DFT results

We ran r²SCAN+U on MnO$_6$TeZn in P312 and found that its maximum local moment m$_{max}$ is 2.59 μ_B, its J$_s$ is 0.00 T and its lowest energy among non-FM spin configurations, referenced to FM is -2 meV per magnetic atom.

We ran DFT-r2SCAN on In$_2$RuSn in P4$_2$/mnm and found that its compression modulus is 95 GPa.

When the (116) surface of Pd7Tl in P4/mmm is calculated with DFT-r2SCAN, the adsorption energy of intact H$_2$O (r²SCAN) is -0.51 eV.

When F$_6$TiTl$_2$ in R$\bar{3}$m is calculated with DFT-HSE06, the V/N is 18.4 Å³/atom.

When the (20$\bar{1}$) face of BeCu$_2$S$_2$Se$_2$Si in C2 is calculated with the study of adsorption in HSE06+D4 (starting from r²SCAN's structures), the CO adsorption energy (HSE06+D4) is -0.99 eV.

When SrLaInSeS3 in Pnma is calculated with DFT-HSE06, the theoretical smallest valence-to-conduction band separation at the same k-point is 2.46 eV.

When CeHf$_2$N$_4$ in Cmcm is calculated with DFT-r2SCAN, the shear modulus is 122 GPa and the Young's modulus E is 309 GPa.

When the (010) face of AlMn$_2$O$_6$ in Cmmm is calculated with DFT-r2SCAN, the electron work function is 7.06 eV.

When InGaN2 in Pna21 is calculated with DFT-r2SCAN, the net magnetization is 0.00 Bohr magnetons per atom.

When the (11$\bar{1}$) face of O$_4$ThZr in P2/c is calculated with the study of adsorption in HSE06 (starting from r²SCAN's structures), the HSE06-calculated fluorine adsorption energy ΔE_F is 1.26 eV.

We ran DFT-r2SCAN on RuSiY in P4/nmm and found that its compression modulus is 111 GPa.

When Al$_2$AsBeInSe$_4$ in P1 is calculated with DFT-r2SCAN, the V/N is 24.1 Å³/atom.

We ran DFT-r2SCAN on Cd$_3$Ni$_2$Ti in Fd$\bar{3}$m and found that its V/N is 16.0 Å³/atom.

We ran r²SCAN+rVV10 on ordered Na$_3$Sb$_{0.5}$P$_{0.5}$ in I4$_1$/amd and found that its ρ is 2.62 g cm⁻³, its energy relative to competing phases is 32 meV atom⁻¹ and its cohesive energy of the solid is 2.13 eV atom⁻¹.

When BiNa$_2$SbSe$_4$ in P2/m is calculated with r²SCAN+rVV10, the ΔH$_f$ is -0.79 eV atom⁻¹.

We ran DFT-r2SCAN on Au$_6$Ba$_2$Cu$_{32}$La$_{18}$Rb in R$\bar{3}$m and found that its total DOS at the Fermi energy is 0.65 per eV per atom.

We ran r²SCAN+rVV10 on LiSe$_2$Si in P2/c and found that its ΔH$_f$ is -0.84 eV atom⁻¹.

We ran DFT-r2SCAN on FeMnN$_4$Si$_2$ in Pc and found that its shear modulus is 97 GPa and its Young's modulus E is 249 GPa.

We ran DFT-r2SCAN on NbRe$_4$Ta$_4$W in I4/mmm and found that its ΔH$_f$ is -0.41 eV atom⁻¹.

When MgNiO$_2$ in I4/mmm is calculated with DFT-HSE06, the ΔH$_f$ is -2.15 eV atom⁻¹.

When K$_2$PdSe$_2$ in C2/m is calculated with r²SCAN+rVV10, the ρ is 4.03 g cm⁻³, the energy relative to competing phases is 44 meV atom⁻¹ and the cohesive energy of the solid is 3.34 eV atom⁻¹.

When the (01-12) surface of KNa3Li2Sb2 in R-3m is calculated with r²SCAN+rVV10, the γ$_{surf}$ is 0.33 J/m^2.

We ran r²SCAN+rVV10 on F$_7$KMg$_2$Rb$_2$ in I4/mmm and found that its ΔH$_f$ is -3.50 eV atom⁻¹.

When AgAtMn$_{12}$Se$_{12}$ in P1 is calculated with DFT-HSE06, the maximum local moment m$_{max}$ is 4.40 μ_B, the J$_s$ is 0.00 T and the lowest energy among non-FM spin configurations, referenced to FM is -75 meV per magnetic atom.